When CoCp adsorbed on Co(0001) is calculated with rev-vdW-DF2 (remark: this method missed its lab check), the formation energy (against Co(s), CH4(g) and H2(g)) is 5.17 eV.
When a Mo atom (in Cl4Mo; bonded to 4 Cl, and to 2 O of the surface) of reacted MoCl5 (split into Cl4Mo (on Mo and O) and Cl (on Mo)) on 0.5 ML O(3-fold hollow)/Mo(110)-(2×1) (θ = 0.89 nm⁻²) is calculated with r2SCAN ΔSCF on r2SCAN+rVV10 geometries (remark: its lab check passed, but had no case like this; other products may be lower; about the mean of a spin-split line; less sure for a transition metal in a compound), the core-level Mo 3d5/2 binding energy (from the Fermi level, calibrated to one measured line) is 228.74 eV, the core-level Mo 3d5/2 binding-energy shift (relative to the substrate's own line) is 0.84 eV, the initial-state part of the Mo 3d5/2 shift (relative to the substrate's own line) is 0.82 eV and the final-state (screening) part of the Mo 3d5/2 shift (relative to the substrate's own line) is 0.02 eV.
When Ta(CH3)3Cl2 + SiH2Cl2 → Ta(CH3)2Cl3 + SiH2ClCH3 (gas-phase ligand exchange) is calculated with transition-state theory with Eckart tunneling on ωB97M-V//ωB97X-D3(BJ) (remark: not checked against measurements), the log10 of the reaction probability per collision (100 °C, high-pressure limit) is -25.5, the log10 of the reaction probability per collision (200 °C, high-pressure limit) is -21.4, the log10 of the reaction probability per collision (300 °C, high-pressure limit) is -18.7 and the log10 of the reaction probability per collision (400 °C, high-pressure limit) is -16.7.
We ran harmonic transition-state theory on RPBE//rev-vdW-DF2 on I atom transfer from adsorbed SiBr2I2 to the Si-terminated NbSi2(10-12) surface, leaving SiBr2I* and found that its log10 of the backward rate constant in s⁻¹ (300 °C, per site at unit coverages) is 0.6 and its log10 of the reaction probability per collision from the gas (300 °C) is -8.3.
When a coherent rutile TiO2/SnO2 multilayer with periodic (100) stacking (2 and 1 cation planes in turn, stress-free, space group Pnn2, the ideal rutile cell's axes) is calculated with r2SCAN+rVV10 (remark: not checked against measurements; the rutile cell can't hold a distortion that may lower it; functionals disagree on how polar it is; undoped rutile TiO2 comes out much too soft), the mean polar displacement of Ti along a is 0.000 Å, the mean polar displacement of Ti along b is 0.000 Å and the mean polar displacement of Ti along c is 0.080 Å.
We ran optB88-vdW//rev-vdW-DF2 on the surface reaction cyclo[CH2CH2CH2CHCHCH](ads) → chd(ads) + H(ads) on W(110) (chd: 1,3-cyclohexadiene) (remark: not checked against measurements) and found that its reaction energy (each species adsorbed separately) is -0.46 eV.
We ran r2SCAN on an O atom (bonded to 4 In; 3.31 Å from the defect) at interstitial H (charge -1; as a hydroxyl; nearest metals In at 2.6 Å, In at 2.6 Å, In at 2.8 Å, In at 2.9 Å and In at 3.0 Å) in non-crystalline In–Ga–Zn oxide with [In]:[Ga]:[Zn] = 10:1:1 (remark: such values missed their lab check; a learned potential made the glass; it may ionize in a larger cell; metals trap two of the electrons, and in HSE06 such forms are almost never as stable as charge +1; includes a lasting rearrangement of the glass) and found that its quadrupole coupling C_Q of ¹⁷O is -2.29 MHz and its field-gradient asymmetry η is 0.45.
We ran CCSD(T)//ωB97X-D3(BJ) on the gas-phase dissociative ionization e⁻ + PbH2 → PbH⁺ + H + 2 e⁻ (remark: not checked against measurements) and found that its thermochemical threshold energy at 0 K is 9.41 eV.
We ran r2SCAN on an O atom (bonded to 3 In and 1 Zn; 3.24 Å from the defect) at an O vacancy (charge 0; the missing O was bonded to 2 In, 1 Ga and 1 Zn; nearest metals Ga at 1.7 Å, In at 2.0 Å, In at 2.2 Å, Zn at 2.2 Å and Zn at 3.1 Å) in amorphous In-Ga-Zn oxide (In:Ga:Zn = 2:1:1) (remark: such values missed their lab check; a learned potential made the glass; it may ionize in a larger cell) and found that its quadrupole coupling C_Q of ¹⁷O is 1.79 MHz and its field-gradient asymmetry η is 0.87.
We ran PBEsol on a lone Cu adatom on an Ge-doped Cu(111) surface (1/4 of top-layer sites substituted) (remark: the same calculation in r2SCAN+rVV10 missed its lab check on metal adatoms; the added element's arrangement is assumed) and found that its adsorption energy from the free atom (negative if bound) is -2.866 eV.
We ran r2SCAN on H solute at the Σ9(221)[1-10] STGB in fcc Ir (0.89 nm² per solute atom) (remark: this method missed its lab check) and found that its segregation energy from an interstitial site in bulk Ir (negative if bound) (most stable site) is -0.88 eV.
When an O atom (bonded to 1 In and 2 Ga; 3.05 Å from the defect) at an O vacancy holding one H (charge +1; as H on metal; the missing O was bonded to 1 In, 1 Ga and 2 Zn; nearest metals In at 2.0 Å, Zn at 2.3 Å, Zn at 2.4 Å, Ga at 2.7 Å and Zn at 3.5 Å) in non-crystalline In–Ga–Zn oxide with [In]:[Ga]:[Zn] = 1:1:2 is calculated with r2SCAN (remark: such values missed their lab check; a learned potential made the glass; includes a lasting rearrangement of the glass), the quadrupole coupling C_Q of ¹⁷O is 5.73 MHz and the field-gradient asymmetry η is 0.54.